[PBE+D3(BJ)] Bi2Te2Se [R-3m, no. 166], -4.5% biaxial strain in the (0001) plane, other dimensions held: lowest optical phonon frequency at Γ (imaginary shown as negative) = 45.99 1/cm
[PBE] Ti2RuAl [P4/mmm]: volume per atom = 15.4 A^3/atom
[optB88-vdW] SnGeSi2O8 [Imm2, no. 44], +1% uniaxial strain along [010]: directionally averaged hole effective mass (harmonic mean) = 1.503 mₑ, strain energy E_s = 1.093 meV/atom, uniaxial stress σ (positive in tension) = 3.590 GPa
[PBE] Zr3Ag4Ge2 [P-62m, no. 189]: calculated band gap = 0.00 eV
[PET-MAD-S 1.6 (machine-learned potential)] CaAgAs [P-62m, no. 189], +1.6% biaxial strain in the (0001) plane (remark: without LO-TO splitting): maximum zone-center phonon frequency (no LO-TO splitting) = 230 1/cm
[LDA] ordered PbS0.5Se0.5 [R-3m, no. 166], at 0.5 GPa (remark: without LO-TO splitting): maximum zone-center phonon frequency (no LO-TO splitting) = 195 1/cm
[EAM (force field)] Ti2WMoAl12 [P4/mmm] (remark: doubtful: it relaxed to a cell whose proportions differ from the given one's by over 8%): elastic stiffness constant C44 = 28.92 GPa, Hill-averaged Poisson ratio = 0.341, polycrystalline longitudinal elastic wave velocity v_l = 4.706 km/s, transverse wave speed c_T in a polycrystalline solid = 2.312 km/s, Debye characteristic temperature from elastic data = 301.1 K
[EAM (force field)] Fe4CoPdNi2 [Amm2, no. 38] (remark: without LO-TO splitting): maximum zone-center phonon frequency (no LO-TO splitting) = 269 1/cm
[WC] NbCrSi [P-62m]: D(E) averaged from about 0.2 eV below to about 0.2 eV above E_F = 0.517 states/eV per atom
[WC] La2PdAuSi4 [Amm2]: D(E) averaged from about 0.2 eV below to about 0.2 eV above E_F = 0.467 states/eV per atom
[GFN1-xTB (tight binding)] ordered Si0.5Ge0.5 [P6_3/mmc, no. 194]: K_0 = 104 GPa
[r2SCAN] Zr9Nb [P-6m2], at 10 GPa: unit-cell edge length a = 3.110 Å, cell parameter along the c axis = 25.06 Å, mass density = 7.231 g/cm3, mean nearest-neighbor separation = 3.070 Å, mean distance between the zirconium site and the 12 closest atoms = 3.101 Å